Calculations on an isolated system of one neutral tellurium atom and one neutral gold atom (energies in the center-of-mass system, classical scattering by the repulsive branch of the lowest state identified) with scalar-relativistic Hartree-Fock (remark: not checked against measurements) yield a momentum-transfer cross section (at 100 eV) of 5.85 Å², a momentum-transfer cross section (at 300 eV) of 3.90 Å², a momentum-transfer cross section (at 1000 eV) of 2.26 Å² and a momentum-transfer cross section (at 3000 eV) of 1.27 Å².
Calculations on an isolated pair of neutral Si and Rh atoms (lowest electronic state found, classical scattering by the repulsive part of the potential, by centre-of-mass energy) with scalar-relativistic MP2 (remark: not checked against measurements) yield a momentum-transfer cross section (at 100 eV) of 3.56 Å², a momentum-transfer cross section (at 300 eV) of 2.24 Å², a momentum-transfer cross section (at 1000 eV) of 1.13 Å² and a momentum-transfer cross section (at 3000 eV) of 0.546 Å².
With scalar-relativistic PBE0, we obtain for an isolated system of one neutral antimony atom and one neutral lanthanum atom (energies in the center-of-mass system, classical scattering by the repulsive branch of the lowest state identified) (remark: not checked against measurements) a momentum-transfer cross section (at 100 eV) of 6.24 Å², a momentum-transfer cross section (at 300 eV) of 3.86 Å², a momentum-transfer cross section (at 1000 eV) of 2.13 Å² and a momentum-transfer cross section (at 3000 eV) of 1.14 Å².
With scalar-relativistic MP2, we obtain for an isolated pair of neutral Ne and Pb atoms (lowest electronic state found, classical scattering by the repulsive part of the potential, by centre-of-mass energy) (remark: not checked against measurements) a momentum-transfer cross section (at 100 eV) of 3.79 Å², a momentum-transfer cross section (at 300 eV) of 2.29 Å², a momentum-transfer cross section (at 1000 eV) of 1.16 Å² and a momentum-transfer cross section (at 3000 eV) of 0.573 Å².
With scalar-relativistic r2SCAN, we obtain for an isolated system of one neutral gallium atom and one neutral ruthenium atom (energies in the center-of-mass system, classical scattering by the repulsive branch of the lowest state identified) (remark: not checked against measurements) a momentum-transfer cross section (at 100 eV) of 4.22 Å², a momentum-transfer cross section (at 300 eV) of 2.66 Å², a momentum-transfer cross section (at 1000 eV) of 1.45 Å² and a momentum-transfer cross section (at 3000 eV) of 0.791 Å².
With scalar-relativistic r2SCAN, we obtain for an isolated system of one neutral germanium atom and one neutral mercury atom (energies in the center-of-mass system, classical scattering by the repulsive branch of the lowest state identified) (remark: not checked against measurements) a momentum-transfer cross section (at 100 eV) of 4.84 Å², a momentum-transfer cross section (at 300 eV) of 3.17 Å², a momentum-transfer cross section (at 1000 eV) of 1.79 Å² and a momentum-transfer cross section (at 3000 eV) of 0.988 Å².
With scalar-relativistic CCSD(T), we obtain for an isolated system of one neutral krypton atom and one neutral mercury atom (energies in the center-of-mass system, classical scattering by the repulsive branch of the lowest state identified) (remark: not checked against measurements) a momentum-transfer cross section (at 100 eV) of 5.34 Å², a momentum-transfer cross section (at 300 eV) of 3.40 Å², a momentum-transfer cross section (at 1000 eV) of 1.94 Å² and a momentum-transfer cross section (at 3000 eV) of 1.06 Å².
With scalar-relativistic Hartree-Fock, we obtain for an isolated system of one neutral gallium atom and one neutral lead atom (energies in the center-of-mass system, classical scattering by the repulsive branch of the lowest state identified) (remark: not checked against measurements) a momentum-transfer cross section (at 100 eV) of 4.91 Å², a momentum-transfer cross section (at 300 eV) of 3.19 Å², a momentum-transfer cross section (at 1000 eV) of 1.80 Å² and a momentum-transfer cross section (at 3000 eV) of 0.992 Å².